Within r²SCAN, the L12 Al3Sc(111) / 6 atomic planes of rock-salt TiN(001) / L12 Al3Sc(111) junction (stacked bottom to top, 3:10:3 surface unit cells, max. strain 2.3%, parallel close-packed directions, aligned electrodes) (remark: an idealized interface) is found to have a net Bader charge per unit area of the lower Al3Sc of 1.0 e/nm², a net sheet charge density of the TiN (Bader partitioning) of -1.6 e/nm² and a Q_Bader/A of the upper Al3Sc of 0.6 e/nm². Ce-doped t-HfO2 (P42/nmc, 12.5% Ce on cation sites) (epitaxial constraint: polar phase (001), biaxial strain +2%, orientation of lowest energy for this phase, 1 SQS, Hf28Ce4O64) was studied in r2SCAN+rVV10 (remark: the tetragonal cell is distorted, and is tetragonal only on average), where its Z*(Ce), mean equals 5.42 e, its Z*(Hf), mean equals 5.12 e and its Z*(O), mean equals -2.58 e. Within r2SCAN+rVV10, the reaction La-O-H* + Hf(NMe2)4 → La-O-Hf(NMe2)3* + HNMe2 (next cycle's ligand exchange; following O-H* + LaCp3 → O-La(C5H5)2* + CpH and then O-La(C5H5)2* + H2O → O-La(C5H5)(OH)* + CpH and then O-La(C5H5)(OH)* + H2O → O-La(OH)2* + CpH; the grafted La is bonded to two O and two OH of the surface) on alpha-cristobalite SiO2 (101) surface, single silanol coverage 4.9 /nm² (slab model with a 1.63 nm² lateral cell) is found to have a d_Hf-O (new bond, final state) of 1.88 Å. Within HSE, C on O's site in wurtzite ZnO (space group P63mc) (charge +1, spin 3/2, about C3v symmetry, nucleus: O with 4 Zn at 1.94 to 1.99 Å, 3.22 Å from the atom with the most spin, mean of 3 alike) (remark: this charge is never the stable one) is found to have an isotropic ¹⁷O HFCC of -4.14 MHz, a ¹⁷O dipolar hyperfine coupling T (A∥ = a_iso + 2T) of -2.75 MHz, a C_Q(¹⁷O) of -0.54 MHz, a η of 0.86, an integrated spin magnetization in the atom's Voronoi volume of 0.043 electrons and a s-orbital spin population in the atom's PAW sphere of 0.002 electrons. Within transition-state theory on rev-vdW-DF2//r2SCAN+rVV10, (1,3-cyclohexadiene)(p-cymene)ruthenium adsorbed on a full inhibitor layer of acetic acid (bound by AcOH → C2H3O2* + ½ H2; 7.6 per nm²), less one molecule per cell, on Ru (0001), bare (A = 1.57 nm², P = 10 Pa) (remark: not checked against measurements; with estimated vibrations) is found to have a log10 θ_eq of the intact molecule at 250 °C, neglecting reactions of -11.3. F_O in a-InGaZnO4 (charge +1, as a fluoride ion, with F bonded to Ga at 1.92 Å, In at 2.26 Å, Zn at 2.42 Å) was studied in r²SCAN (remark: a learned potential made the glass), where its highest harmonic LVM wavenumber of the defect in a rigid host equals 419 1/cm and its AIM charge q(F) of that atom equals -0.80 e. the gas-phase dissociative electron attachment e⁻ + SeCl(NEtMe) → SeCl⁻ + NEtMe was studied in ωB97M-V//ωB97X-D3(BJ) (remark: not checked against measurements), where its thermodynamic threshold (T = 0 K) equals -0.12 eV. The reaction HCl(g) → Cl(surface) + 1/2 H2(g) on initially bare Mo(100), after adsorbing 10.1 Cl per nm² (0.79 nm² cell) was studied in r2SCAN+rVV10 (remark: this method missed its lab check; r2SCAN+rVV10's magnetism here may be an artefact), where its mean energy of reaction for building up this coverage from zero equals -2.09 eV. Al2 Mg1 (space group I4_1/amd) (r2SCAN-relaxed structure) was studied in r2SCAN + Boltzmann transport with a constant relaxation time (remark: this method missed its lab check on Hall coefficients for a constant mean free path), where its ordinary low-field Hall coefficient R_H for B ∥ a at 295 K (negative for electrons) equals 0.036 ×10⁻¹⁰ m³/C, its ordinary part of the weak-field Hall coefficient at 295 K for H//c (R_H < 0 if electron-like) equals -0.087 ×10⁻¹⁰ m³/C and its ordinary ⟨R_H⟩ (295 K, B → 0, orientation average) equals -0.005 ×10⁻¹⁰ m³/C. B at an interstitial site (B_i) in zinc-blende InP (defect charge +1, concentration 1e20 cm⁻³, carrier-phonon scattering not included) was studied in r2SCAN + T-matrix and Boltzmann transport (remark: this method missed its lab check on dopants that give free carriers; the defect's scattering is probably a little low), where its κ_ph at T = 200 K equals 27.6 W/m·K, its κ_ph at T = 400 K equals 15.7 W/m·K and its κ_ph at T = 600 K equals 11.1 W/m·K. a free-standing (001) film of 6 cation layers cut from monoclinic (P21/c) HfO2 (with 1 × (3 O replaced by 2 N) on each face per 26 Å² cell) was studied in HSE06 on r2SCAN+rVV10 geometries (remark: this method missed its lab check; the k-mesh can miss a band edge), where its ionisation energy I from bulk E_v (mean of top and bottom faces) equals 8.81 eV. the gas-phase reaction between RuO4 and H2O yielding the addition product RuO3(OH)2 was studied in ωB97X-D3(BJ), where its entropy change from separated reactants to the transition state on the singlet potential energy surface at 298 K and 1 bar equals -133.9 J/(mol K) and its ZPE contribution to ΔH‡ relative to the separated reactants on the singlet surface equals 0.6 kJ/mol. A pair made of a B atom occupying a Si lattice site and H at an interstitial site (B_Si–H_i) in beta-Si3N4 (space group P6_3/m) (N↑ − N↓ equivalent to 1 μB at q = -1 and 0 μB at q = -2, higher-lying local minimum at q = -1) was studied in r²SCAN (remark: it has rearranged away from the named sites; one charge is never the lowest (negative U); the pair isn't bound at some charges; the carrier changes its orbital on the way; from an extrapolated curve; such barriers missed their lab check, and real ones can be far lower), where its height of the crossing point above the initial-state minimum in the configuration coordinate diagram, hole capture at q = -2 equals 0.22 eV. the gas-phase reaction InH3(PMe3) → InH3 + PMe3 was studied in ωB97M(2)//PBE0-D3(BJ) (remark: this method missed its lab check), where its BDE at 298 K equals 85.0 kJ/mol. Within HSE, substitutional Pt (PtSi) in c-Si (most favourable atomic arrangement for each defect charge) (remark: the spin is unsure) is found to have a Fermi level above E_V at which the stable charge state changes between 0 and -1, for a hydrostatic volume change of -1.5% of 0.905 eV, a Fermi level above E_V at which the stable charge state changes between 0 and -1, for a hydrostatic volume change of +1.5% of 0.901 eV, a thermodynamic transition level 0/-1 above the valence band edge for +2% biaxial strain on (001), in the most stable defect orientation of 0.654 eV, a (0/-1) charge transition level above the VBM at -1% strain under uniaxial stress along [110], most favorable defect orientation of 0.840 eV and a (0/-1) charge transition level above the VBM at +1% strain under uniaxial stress along [110], most favorable defect orientation of 0.864 eV. Within r2SCAN-D4//ωB97X-D3(BJ), the gas-phase dissociative ionization e⁻ + 4-NCC6H4NH2 → C7H5N2 (SMILES N#Cc1ccc([NH])cc1) + H⁺ + 2 e⁻ (parent molecule: 4-aminobenzonitrile) is found to have a thermodynamic threshold (T = 0 K) of 17.42 eV. the self-trapped-hole peroxide state (q = +2) in a-In-Ga-Zn-O with In:Ga:Zn = 3:2:1 (on atoms within a few Å of an O site at the VBM, initially bonded to Zn (1.90 Å), In (2.08 Å) and In (2.10 Å)) was studied in HSE (remark: a learned potential made the glass; not checked against measurements, and a related check on crystals missed; one site in one model), where its charge-state transition level (0/+2) under the CBM equals 1.39 eV and its charge-state transition level (0/+2) referenced to the VBM equals 1.02 eV. The γ-line for a rigid shift of 1/3[-1-123] on the (11-22) plane of Ti (space group P6_3/mmc) was studied in r²SCAN (remark: not checked against measurements; this method probably overstates the magnetism), where its unstable stacking fault energy γ_usf with in-plane relaxation also allowed equals 875 mJ/m² and its fractional slip displacement at the energy maximum, with lateral as well as normal relaxation equals 0.69. Within ωB97M-V//ωB97X-D3(BJ), dissociative electron ionisation of an isolated YBr molecule into Y⁺, neutral Br and 2 outgoing electrons (remark: not checked against measurements; includes a large, rough spin-orbit shift; a ground state's spin is unsure; spin-contaminated) is found to have a thermodynamic threshold (T = 0 K) of 10.61 eV. Within r²SCAN, N on Ge's site next to interstitial O in diamond-cubic Ge (space group Fd-3m) (at the measured lattice, charge +1) (remark: such values missed their lab check; one k-point can split like atoms by about 0.3 eV) is found to have an initial-state Ge 2p BE shift vs. the perfect crystal (avg. of 2 atoms, 4.0 Å from defect center) of -0.04 eV, an initial-state Ge 2p BE shift vs. the perfect crystal (avg. of 2 atoms, 4.1 Å from defect center) of 0.27 eV, an initial-state Ge 2p BE shift vs. the perfect crystal (avg. of 2 atoms, 4.6 Å from defect center) of 0.23 eV and a Ge 2p XPS binding energy shift from the pristine host (initial-state approximation, one atom 5.1 Å away from the defect center) of 0.19 eV. a single K atom adsorbed on a free-standing 1H-MoS2 monolayer containing one substitutional Nb at one Mo site was studied in rev-vdW-DF2 on r2SCAN+rVV10 geometries (remark: the same calculation in r2SCAN+rVV10 missed its lab check), where its E_ads at the most favorable site, referenced to the isolated atom, positive for binding equals 3.49 eV, its saddle-point energy for permeation relative to the free atom equals 8.11 eV, its ΔE_min (ref. adatom on pristine sheet) equals -1.87 eV and its energy of the penetration transition state referenced to the adatom on the pristine sheet equals 9.73 eV. Within LDA, polar orthorhombic (Pca21) ZrO2 with Sc on 12.5% of the cation sites and Ta on 12.5% of the cation sites (stress-free, one quasi-random Zr24Sc4Ta4O64 cell, single domain, axis 1 the long one and 3 along the polarization as counted from fluorite) (remark: not checked against measurements) is found to have a d33 of -3.2 pm/V, a d31 of -1.7 pm/V, a d32 of -2.6 pm/V, a d15 of -2.7 pm/V, a d24 of 8.8 pm/V and a d33,f of a substrate-clamped film along the c axis of -4.64 pm/V. CsCl-type ScAl(110) roughened by 0.5 monolayer of its own atoms on random lattice sites (mean of 2 samples, 128 Å² surface cell) was studied in r²SCAN (remark: not checked against measurements; the bare face reconstructs in this cell), where its k∥-conserving fraction of electron reflection equals 0.56 and its interband reflection probability of electrons equals 0.26. the gas-phase reaction WOF4 + H2 → W(O)HF3 + HF was studied in r2SCAN-D4//PBE0-D3(BJ) (remark: not checked against measurements), where its enthalpy of reaction at 298 K equals 137.7 kJ/mol.